Formula, Symmetry, System, Method, Remark, Result
In₅GaP₃Sb₃, P3m1, "tin substituting for antimony (SnSb) (site 1 of 3), 1 in 9", HSE06, doubtful, total spin moment per cell 0.492 μ_B; maximum spin magnetic moment on a single atom 0.116 μ_B
ZnBi₂F₈ (zinc bismuth fluoride), C2/m, "sulfur substituting for fluorine (SF) (next to 1 Bi and 1 Zn), 1 in 32", PBEsol, -, total spin moment per cell 1 μ_B; maximum spin magnetic moment on a single atom 0.593 μ_B
y-Y₂Si₂O₇, -, "antimony substituting for silicon (SbSi) (site 1 of 2), 1 in 8", r2SCAN, -, total spin moment per cell 1 μ_B; maximum spin magnetic moment on a single atom 0.178 μ_B
Rb₂Ti₆O₁₃ (rubidium titanium oxide), C2/m, "neutral missing titanium atom (VTi) (site 1 of 3), 42-atom cell", PBEsol, -, total spin moment per cell 2 μ_B; maximum spin magnetic moment on a single atom 0.639 μ_B
α-P3N5, C2/c, "C substituting for N (site 2 of 3), 1 in 20", TASK, -, total spin moment per cell 0.998 μ_B; maximum spin magnetic moment on a single atom 0.413 μ_B
CsLiMnTe₂ (cesium lithium manganese telluride), I-4m2, "neutral missing manganese atom (VMn), 45-atom cell", PBEsol, not the ground state, total spin moment per cell 38 μ_B; maximum spin magnetic moment on a single atom 4.267 μ_B
LiAgAl2S4, I-4, "Sb substituting for S, 1 in 16", r2SCAN+D3(BJ)-ATM, -, total spin moment per cell 1 μ_B; maximum spin magnetic moment on a single atom 0.291 μ_B
BaN₆ (barium nitride), P2₁/m, "germanium substituting for nitrogen (GeN) (site 5 of 6), 1 in 48", PBEsol, -, total spin moment per cell 1 μ_B; maximum spin magnetic moment on a single atom 0.524 μ_B
MgAuF₅ (magnesium gold fluoride), P-1, "iron substituting for magnesium (FeMg), 1 in 4", r2SCAN, -, total spin moment per cell 4 μ_B; maximum spin magnetic moment on a single atom 4.074 μ_B
Mo₃ReS₇Te, Pm, "neutral missing molybdenum atom (VMo) (next to 4 S and 2 Te), 24-atom cell", HSE06+D3(BJ), -, total spin moment per cell 0.732 μ_B; maximum spin magnetic moment on a single atom 0.478 μ_B
LiCl (lithium chloride), P6₃/mmc, "neutral hydrogen in an interstitial position (Hᵢ), 48-atom cell", PBEsol, -, total spin moment per cell 1 μ_B
Mn₂NiO₈ (manganese nickel oxide), -, "iron substituting for manganese (FeMn) in a sheet, 1 in 6", PBEsol, -, total spin moment per cell 3 μ_B; maximum spin magnetic moment on a single atom 0.736 μ_B
K₂NaGaI₄ (potassium sodium gallium iodide), P2/m, "neutral gallium antisite on the iodine site (GaI) (next to 2 Ga, 3 K and 1 Na), 32-atom cell", PBEsol, -, total spin moment per cell 2 μ_B; maximum spin magnetic moment on a single atom 0.433 μ_B
Cs₂K₂ZnSb₂ (cesium potassium zinc antimonide), R-3m, "neutral missing antimony atom (VSb), 28-atom cell", r2SCAN, -, total spin moment per cell 0.988 μ_B; maximum spin magnetic moment on a single atom 0.079 μ_B
Na₂NiO₂ (sodium nickel oxide), Cmc2₁, "chromium substituting for nickel (CrNi), 1 in 6", r2SCAN+rVV10, -, total spin moment per cell 4 μ_B; maximum spin magnetic moment on a single atom 3.000 μ_B
TiS₂ (titanium sulfide), I4/m, "neutral missing sulfur atom (VS) (site 1 of 2), 36-atom cell", r2SCAN, "doubtful: the moment doesn't fit the electron count, so bands are partly filled on this k-mesh", total spin moment per cell 0.667 μ_B; maximum spin magnetic moment on a single atom 0.413 μ_B
ordered In₀.₃₇₅Ga₀.₆₂₅P₀.₈₇₅Sb₀.₁₂₅, Pm, "titanium substituting for indium (TiIn) (site 2 of 3), 1 in 6", LAK, -, total spin moment per cell 1 μ_B; maximum spin magnetic moment on a single atom 0.807 μ_B
AlBN2, P3m1, "Ge substituting for B, 1 in 9", r2SCAN, -, total spin moment per cell 0.999 μ_B; maximum spin magnetic moment on a single atom 0.194 μ_B
La2Y3LuO9, P3m1, "neutral La vacancy (site 1 of 2), 45-atom cell", r2SCAN, -, total spin moment per cell 3 μ_B; maximum spin magnetic moment on a single atom 0.425 μ_B
Ga₃AlN₃P, Pm, "zinc substituting for gallium (ZnGa) (site 1 of 3), 1 in 12", LDA, doubtful, total spin moment per cell 0.074 μ_B; maximum spin magnetic moment on a single atom 0.008 μ_B
AgBiCr2O8, I-4, "V substituting for Cr (site 1 of 2), 1 in 8", r2SCAN, -, total spin moment per cell 1 μ_B; maximum spin magnetic moment on a single atom 0.163 μ_B
L12 Ni₃Fe, Pm-3m, "tantalum substituting for nickel (TaNi), 1 in 24", LDA, doubtful, total spin moment per cell 33.91 μ_B
Ba2UZnO6, Fm-3m, "neutral U-on-Ba antisite, 40-atom cell", MS-B86bl, -, total spin moment per cell 4 μ_B; maximum spin magnetic moment on a single atom 1.480 μ_B
ordered Ge₀.₅Si₀.₅O₂, P2₁/c, "neutral missing germanium atom (VGe), 36-atom cell", WC, "doubtful: the moment doesn't fit the electron count, so bands are partly filled on this k-mesh", total spin moment per cell 3.734 μ_B; maximum spin magnetic moment on a single atom 0.360 μ_B
ZnIn2VO6, P1, "N substituting for O (site 3 of 6), 1 in 18", r2SCAN, -, total spin moment per cell 2 μ_B; maximum spin magnetic moment on a single atom 0.812 μ_B
Rb₃RhH₆ (rubidium rhodium hydride), Fm-3m, "barium substituting for rubidium (BaRb) (6-fold site), 1 in 12", r2SCAN, doubtful, total spin moment per cell 1 μ_B
La2Cl5At, Pm, "neutral Cl vacancy (site 1 of 5), 32-atom cell", PBEsol, -, total spin moment per cell 1 μ_B; maximum spin magnetic moment on a single atom 0.139 μ_B
BaCrP₂O₇, P-1, "gold substituting for chromium (AuCr), 1 in 4", r2SCAN, -, total spin moment per cell 11 μ_B; maximum spin magnetic moment on a single atom 3.344 μ_B
YScO3, R3, "neutral Sc vacancy (site 2 of 2), 30-atom cell", r2SCAN+D3(BJ)-ATM, -, total spin moment per cell 3 μ_B; maximum spin magnetic moment on a single atom 0.761 μ_B
NaScP₂S₆, Fdd2, "magnesium substituting for scandium (MgSc), 1 in 4", LDA, doubtful, total spin moment per cell 0.201 μ_B; maximum spin magnetic moment on a single atom 0.025 μ_B
ilmenite-type CuVO3, R-3, "Ir substituting for Cu, 1 in 8", vdW-DF-cx, -, total spin moment per cell 2 μ_B; maximum spin magnetic moment on a single atom 0.500 μ_B
Sr3AlO4H, I4/mcm, "N substituting for O, 1 in 16", r2SCAN, -, total spin moment per cell 1 μ_B; maximum spin magnetic moment on a single atom 0.635 μ_B